{"formula": "dwornikite (H2NiSO5)", "xc": "HSE06", "calculated band gap [eV]": 5.26}